| formula | case | functional | remark | result |
|---|---|---|---|---|
| SiHI2* on Si-terminated C54-TiSi2(111) with 1.7 preadsorbed C6H6* per nm² | supercell area of 1.82 nm² | rev-vdW-DF2 | this method missed its lab check on clean surfaces | formation energy (gas-phase references: HI, SiH4, H2) -2.75 eV |
| nitrogen substituting for oxygen near the interface of amorphous Al2O3 on amorphous InGa3Zn2O8 | 1.2 Å into the amorphous Al2O3 from interface 1, at a site bonded to 2 Al + 1 Ga, Fermi level at the VBM of amorphous InGa3Zn2O8, against N2 molecules and O2 molecules | HISS | one site in one model; includes a wider rearrangement of the stack; not converged with the cell's size; an unsure charge correction; not checked against measurements | ΔHf (q = +4) -3.21 eV |
| an Al vacancy near the interface of SiO2 on the polar faces of Al0.25Ga0.75N | 5.8 Å into the Al0.25Ga0.75N from interface 1, the metal face, (0001), of Al0.25Ga0.75N against SiO2, at a site bonded to 4 N, Fermi level at the VBM of Al0.25Ga0.75N, against fcc Al | HSE06 | one site in one model; a broken-symmetry spin state; a hybrid's energy for a metal is a doubtful reference; not checked against measurements | ΔHf (q = +1) 8.79 eV |
| cyclic adsorbate cyclo[CH(O)CHCH2CH2CHCH] on a Rh(100) slab | - | rev-vdW-DF2 | this method missed its lab check | formation energy (gas-phase references: H2O, CH4, H2) 4.75 eV |
| V_O near the a-La2O3/a-HfO2 interface | z = 2.2 Å into a-HfO2 (z = 0 at interface 2), bonding neighbors: 4 Hf, EF = 0 at the a-La2O3 VBM, O2 molecules as chemical potential reference | HISS | one site in one model; not checked against measurements | ΔHf (q = +1) 2.89 eV; ΔHf (q = 0) 6.67 eV; ΔHf (q = -1) 11.31 eV; ΔHf (q = -2) 15.96 eV |
| CHCHCCCHCHC(ads) on Ir(100) | - | optB88-vdW//rev-vdW-DF2 | the same calculation in rev-vdW-DF2 missed its lab check | E_form using CH4 gas and H2 gas as references 6.02 eV |
| near-interface V_Si at SiO2/relaxed Si0.25Ge0.75(001) | 2.4 Å from interface 1 toward the Si0.25Ge0.75 interior, site neighbours 2 Ge + 2 Si, Fermi level at the valence-band edge of Si0.25Ge0.75, relative to elemental Si | HISS | one site in one model; includes a wider rearrangement of the stack; not checked against measurements | ΔHf (q = -1) 3.88 eV |
| H interstitial near the m-ZrO2(001)/a-SiO2 interface | 0.1 Å into the amorphous SiO2 from interface 1, bonded to 1 O at charge +1, bonded to 1 Si + 1 Zr at charge -1, Fermi level at the VBM of monoclinic ZrO2, against H2 molecules | r2SCAN | one site in one model; not checked against measurements | ΔHf (q = +1) -2.89 eV; ΔHf (q = -1) 4.50 eV |
| SiH3SiHSiH3 on NbSi2(10-12) with Si termination and an I precoverage of 5.2 per nm² | supercell area of 1.53 nm² | rev-vdW-DF2 | this method missed its lab check on clean surfaces; the surface itself rearranges; the layer rearranges into a higher form than its reference, and a lower one may exist | E_form using SiH4 gas and H2 gas as references -0.60 eV |
| near-interface N vacancy in HfO2/GaN(0001) | 4.1 Å into the GaN from interface 1, the Ga face, (0001), of GaN against HfO2, at a site bonded to 4 Ga, Fermi level at the VBM of GaN, against N2 molecules | HSE06 | one site in one model; not checked against measurements | ΔHf (q = +3) -0.05 eV; ΔHf (q = +2) 0.58 eV; ΔHf (q = +1) 1.07 eV; ΔHf (q = 0) 4.10 eV; ΔHf (q = -1) 7.13 eV |
| Al(CH3)2Cp adsorbed on Al-terminated Ni2Al3(10-11) | - | RPBE//rev-vdW-DF2 | the same calculation in rev-vdW-DF2 missed its lab check; an adsorbate's ring lies on the surface, and has nearly left its metal | formation energy (against Al(CH3)2Cp(g)) -0.40 eV; formation energy with Al(s), CH4(g) and H2(g) as reference states 7.41 eV |
| near-interfacial O vacancy in the HfO2/InP(001) heterostructure (In-terminated substrate) | 2.1 Å into the amorphous HfO2 from interface 1, the upper cation-terminated (001) face of InP against HfO2, at a site bonded to 3 Hf, Fermi level at the VBM of InP, against O2 molecules | r2SCAN | one site in one model; includes a wider rearrangement of the stack; the carrier is trapped on other atoms nearby; not converged with the cell's size; not checked against measurements | ΔHf (q = 0) 4.29 eV |